- an O vacancy with added NH near the interface of amorphous SiO2 on β-Ga2O3(-201), 1.0 Å into the β-Ga2O3 from interface 1: HSE06 (remark: one site in one model; the passivant doesn't stay bonded at the defect; not checked against measurements) energy released on binding a free NH radical (positive if bound), charge +1 throughout 4.70 eV, binding energy (positive if bound) relative to a free NH radical (Fermi level at the VBM of β-Ga2O3) 2.06 eV
- MgO [Fm-3m], B on Mg's site next to a vacancy of O, charge 0, spin 1/2, about Cs symmetry, nucleus: B with 2 O at 1.50 Å and 3 Mg at 2.48 to 2.51 Å, part of the defect and with the most spin: HSE06 (remark: in a test radical the isotropic part was over 25% off the all-electron value) principal ¹¹B hyperfine coupling constant of smallest magnitude 566 MHz, principal ¹¹B hyperfine coupling constant with the second-largest absolute value 574 MHz, principal ¹¹B hyperfine coupling constant with the largest absolute value 662 MHz, part of the ¹¹B hyperfine constant a_iso due to core-electron spin polarization -16.9 MHz
- Ge(001)-(2×1):H, reaction Si(SiH3)4(g) + H* → Si(SiH3)3* + SiH4(g) (exchange with a surface group; the two bonds swap partners) at a surface Ge atom, in-plane supercell area 2.56 nm²: RPBE//r²SCAN+rVV10 (remark: not checked against measurements) reactant adsorption energy (negative if bound) 0.47 eV, reaction energy from separated reactants to separated products 0.16 eV
- gas-phase formation of TiH₄ and SiH₃Br from TiH₃Br and SiH₄ via ligand exchange: collision-limit rate theory on PBE0-D3(BJ)//ωB97X-D3(BJ) (remark: not checked against measurements; no saddle was found, and the real rate may be far lower) log10 of an upper bound on the high-pressure-limit rate coefficient in cm³ molecule⁻¹ s⁻¹ at 100 °C -27.6, log10 of an upper bound on the high-pressure-limit rate coefficient in cm³ molecule⁻¹ s⁻¹ at 200 °C -23.7, log10 of an upper bound on the high-pressure-limit rate coefficient in cm³ molecule⁻¹ s⁻¹ at 300 °C -21.2, log10 of an upper bound on the high-pressure-limit rate coefficient in cm³ molecule⁻¹ s⁻¹ at 400 °C -19.4
- the gas-phase silylation ReCl5 + SiHCl3 → Re(SiCl3)Cl4 + HCl: ωB97X-D3(BJ) interatomic distance R(H-Cl) of the newly created bond in the second product 1.28 Å, H–Cl Mayer bond order in the second product (new bond) 0.99
- amorphous In-Ga-O with In:Ga = 2:1, Ga atom (bonded to 5 O; 3.49 Å from the defect) at interstitial H (charge -1; as a hydroxyl; nearest metals In at 2.6 Å, In at 2.8 Å, In at 2.8 Å, In at 2.8 Å and Ga at 2.8 Å): r2SCAN (remark: not checked against measurements; a learned potential made the glass; metals trap two of the electrons, and in HSE06 such forms are almost never as stable as charge +1; includes a lasting rearrangement of the glass; without the cell's charged background, about 0.2 eV higher per unit of positive charge; with the core hole its sign may differ) initial-state gallium 1s core-electron binding energy minus its mean value in the film without defects -0.18 eV, defect-induced initial-state shift in the Ga 1s binding energy of the same atom -0.08 eV
- hydroxylated rutile SnO2(110), with 4.7 terminal OH and 4.7 bridging OH per nm², ordered monolayer of the aminosilane C10H17NSi (O-H* + R-SiMe2(NMe2) → O-SiMe2R* + HNMe2, R = phenyl), 2.33 molecules per square nanometre, with 1 in the computational cell: optB88-vdW on rev-vdW-DF2 geometries (remark: this kind of calculation missed its lab check; sensitive to the slab's thickness; such changes were mostly too negative) work function shift ΔΦ on coating (vacuum-level step, excluding band bending) -0.31 eV
- Ta(CH₃)(NH₃)Cl₂* dissociation into Ta(CH₃)Cl₂* + NH₃* on the nitrogen-terminated (101̄1) surface of ε-TaN: harmonic transition-state theory on optB88-vdW//rev-vdW-DF2 (remark: the same calculation in rev-vdW-DF2 missed its lab check on barriers; no saddle was found on the path) log10 kf(200 °C) in s⁻¹ 7.7, log10 kf(300 °C) in s⁻¹ 8.7, log10 kf(400 °C) in s⁻¹ 9.5, log₁₀(k_−1/s⁻¹), reverse step, per site with θ = 1 for each reacting adsorbate, T = 300 °C 2.5
- Os [P6₃/mmc, hexagonal], suspended (0001)-oriented film, 1.08 nm in thickness,, thickness: 5 atomic layers, adsorbate: Cl (ordered, top side only), coverage: 7.7 atoms/nm²: RPBE on rescaled r²SCAN geometries (remark: this method missed its lab check on elements' work functions) WF (avg. of top and bottom faces) 5.05 eV
- monoclinic Ga₂O₃, Ca atom occupying a Ga lattice site, at the Ga site with 6 O neighbors (average distance 2.00 Å), spin moment 1 μB in the 0 charge state and 0 μB in the -1 charge state: r²SCAN + one-dimensional multiphonon theory with HSE06 coupling (remark: the host also self-traps holes; from an extrapolated curve; near or past the s-wave limit, so it only shows fast capture; such values missed their lab check badly, and real capture can be far faster) direct nonradiative multiphonon hole capture cross section at room temperature, initial charge state -1 1.1e-13 cm²
- monoclinic HfO₂ [P2₁/c, monoclinic], N atom occupying an O lattice site paired with a N atom occupying an O lattice site, on O bonded to 3 Hf at 2.08 Å on average and O bonded to 3 Hf at 2.08 Å on average, magnetization 1 μB per cell at charge +1 and 0 μB per cell at charge 0: HISS (remark: it has rearranged away from the named sites; one charge is never the lowest (negative U); the host also self-traps holes; such barriers missed their lab check, and real ones can be far lower) Marcus hole-capture barrier, q = 0 0.83 eV
- clean Al(111), ordered monolayer of the carboxylic acid C19H38O2 (R-COOH → RCOO* + ½ H2, R = octadecyl), 4.15 molecules per square nanometre, with 2 in the computational cell: r²SCAN+rVV10 on rev-vdW-DF2 geometries (remark: not checked against measurements; a thicker slab binds a little more weakly) grafting energy per molecule from the vapour onto the ungrafted surface (favourable when negative) -3.26 eV
- Si3 Ti5 [P6₃/mcm, hexagonal], Os atom occupying a Ti lattice site, lowest-energy inequivalent site, rich limits bounded by the elemental phases or spontaneous vacancy formation, competing compounds not considered: r2SCAN (remark: not checked against measurements) defect formation energy of dissolved Os, Ti-rich chemical potentials, bulk Os reference 0.16 eV, defect formation energy of dissolved Os, Si-rich chemical potentials, bulk Os reference -1.14 eV
- Si, substitutional Sn impurity paired with a substitutional Zn impurity, total magnetic moment 1 μB for q = -1 and 0 μB for q = -2: HISS (remark: such values missed their lab check) relaxation energy in charge state -1, from the equilibrium geometry of charge state -2 0.16 eV, Huang–Rhys factor on the q = -1 potential energy surface, starting from the q = -2 structure 6.9, effective phonon energy ħΩ in charge state -1, along the -1/-2 configuration coordinate 23 meV, relaxation energy in charge state -2, from the equilibrium geometry of charge state -1 0.17 eV, Huang–Rhys factor on the q = -2 potential energy surface, starting from the q = -1 structure 6.7, effective phonon energy ħΩ in charge state -2, along the -1/-2 configuration coordinate 25 meV
- hexagonal La₂O₃ [P3̄m1, trigonal], N atom occupying an O lattice site, total magnetic moment 2 μB for q = +3 and 1 μB for q = +2: DD-r²SCAN (remark: one charge is never the lowest (negative U); such values missed their lab check) relaxation energy in charge state +3, from the equilibrium geometry of charge state +2 1.38 eV, Huang–Rhys factor on the q = +3 potential energy surface, starting from the q = +2 structure 50, effective phonon energy ħΩ in charge state +3, along the +3/+2 configuration coordinate 24 meV, relaxation energy in charge state +2, from the equilibrium geometry of charge state +3 1.35 eV, Huang–Rhys factor on the q = +2 potential energy surface, starting from the q = +3 structure 53, effective phonon energy ħΩ in charge state +2, along the +3/+2 configuration coordinate 21 meV
- orthorhombic Hf0.5Zr0.5O2 between TiN(111) electrodes with 5.6 more O per nm², O atom (bonded to 2 Hf at 1.99 to 2.11 Å and 2 Zr at 2.14 to 2.82 Å; 3.3 Å from the defect's centre; 3.9 Å into the orthorhombic Hf0.5Zr0.5O2 from the electrode's outer plane that the polarization points towards) at N on O's site (1.5 Å outside the electrode's outer plane that the polarization points towards) in a stack: r²SCAN ΔSCF (remark: atoms' shifts narrowly missed their lab check; one small model of the interface; the oxide has a head-to-head domain wall; the shift's zero is unsure by a few tenths of an eV) O 1s CLS referenced to the mean line 3 to 5.5 Å from the electrode in the orthorhombic Hf₀.₅Zr₀.₅O₂ without the defect -0.32 eV
- rhombohedral LaAlO₃, vacancy on the La sublattice, total magnetic moment 4 μB for q = +1 and 3 μB for q = 0: HSE06 (remark: the spin is unsure; such values missed their lab check) effective phonon energy ħΩ in charge state +1, along the +1/0 configuration coordinate 23 meV, relaxation energy in charge state 0, from the equilibrium geometry of charge state +1 0.99 eV, Huang–Rhys factor on the q = 0 potential energy surface, starting from the q = +1 structure 28, effective phonon energy ħΩ in charge state 0, along the +1/0 configuration coordinate 28 meV, photoluminescence linewidth at 0 K for recombination of a conduction-band electron with the defect in charge state +1 0.44 eV
- F adatom, S side, on free-standing monolayer Janus 2H-WSSe: HSE06 most stable charge state for EF at midgap 0.00 e, most positive thermodynamically stable charge 1 e, lowest thermodynamically stable charge state -1 e
- Si1 Ti1 [Pnma, orthorhombic], Re atom occupying a Ti lattice site, chemical potentials bounded by the elemental phases or spontaneous vacancy formation, competing compounds not considered: optB86b-vdW on r²SCAN geometries (remark: not checked against measurements) defect formation energy of dissolved Re, Ti-rich chemical potentials, bulk Re reference 1.81 eV, defect formation energy of dissolved Re, Si-rich chemical potentials, bulk Re reference 0.26 eV
- ZrSiO4 [I41/amd], Na on Zr's site, with the pure elements as reservoirs: HSE06 (remark: a hybrid suits this metal reservoir poorly; not checked against measurements) defect formation enthalpy with the Fermi energy at midgap 8.45 eV, stable charge state q at midgap EF -3 e, formation energy (charge +1, Fermi level at VBM) 13.03 eV, formation energy (charge -1, Fermi level at VBM) 15.05 eV, formation energy (charge -3, Fermi level at VBM) 18.14 eV
- bare TiN(100), surface Ti atom (bonded to H and 5 N; 0.1 Å below the adsorbate-free surface's top heavy atom; one of 2 alike) beside intact adsorbed SiH3(NMe2), coverage 0.86 per nm²: PBEsol ΔSCF on r²SCAN+rVV10 geometries (remark: its lab check passed, but had no case like this; its calibration, in a metal, may not carry over) BE(Ti 2p3/2) relative to the Fermi edge with single-line experimental calibration 454.79 eV
- CHCHCHCHC adsorbed on Al/Cu-terminated θ-CuAl2(101): rev-vdW-DF2 (remark: this method missed its lab check) reaction energy of formation from gaseous CH₄ and gaseous H₂ 6.37 eV
- N_O near the a-Al₂O₃/a-InGa₃Zn₂O₈ interface, 0.2 Å deep in the a-InGa₃Zn₂O₈ layer measured from interface 1, bonded to 1 Al, 1 Ga and 1 Zn: TASK (remark: one site in one model; a metastable level in HSE06; includes a wider rearrangement of the stack; not converged with the cell's size; the same calculation in HSE06 missed its lab check) thermodynamic transition level ε(+2/+1) relative to the valence band maximum of amorphous InGa₃Zn₂O₈ 1.41 eV
- amorphous Ga-Zn-O with Ga:Zn = 1:5, O atom (neighbours Ga at 1.83 Å (which has 3 O), Zn at 1.99 Å (4 O), Zn at 2.20 Å (5 O), Zn at 2.21 Å (5 O); 2.95 Å from the defect) at an O vacancy with one H 3.4 Å away (charge 0; as H on metal; the missing O was bonded to 1 Ga and 3 Zn; the metals nearest to the vacant site are Ga at 1.6 Å, Zn at 1.9 Å, Zn at 2.4 Å, Zn at 2.5 Å and Zn at 3.3 Å): HSE06 on r²SCAN geometries (remark: a learned potential made the glass; the structure isn't a minimum in HSE06; this form is never the stable one in HSE06) s-orbital spin population in the atom's PAW sphere 0.005 electrons, atomic p spin population (PAW sphere) 0.065 electrons